Calculations on substitutional Re on the Zn site (Re_Zn) in inverse spinel SnZn2O4 in #91 (substitutional site 4a, coordination number 6 with O ligands, mean bond length at the site 2.13 Å) with HSE06 hybrid DFT yield a closest rhenium–oxygen distance, charge state +4 of 1.84 Å, a Re displacement from the ideal lattice site, charge state +4 of 0.02 Å, a closest rhenium–oxygen distance, charge state +3 of 1.89 Å, a Re displacement from the ideal lattice site, charge state +3 of 0.04 Å, a closest rhenium–oxygen distance, charge state +2 of 2.00 Å and a Re displacement from the ideal lattice site, charge state +2 of 0.08 Å.

With HSE06 hybrid DFT, we obtain for substitutional Re on the Pb site (Re_Pb) in orthorhombic ZrPbO3 (at the 4h position with 8 O nearest neighbours, average bond length 2.73 Å) a closest rhenium–oxygen distance, charge state +5 of 1.68 Å, a Re displacement from the ideal lattice site, charge state +5 of 0.52 Å, a closest rhenium–oxygen distance, charge state +4 of 1.68 Å, a Re displacement from the ideal lattice site, charge state +4 of 0.52 Å, a closest rhenium–oxygen distance, charge state +3 of 1.92 Å and a Re displacement from the ideal lattice site, charge state +3 of 0.77 Å.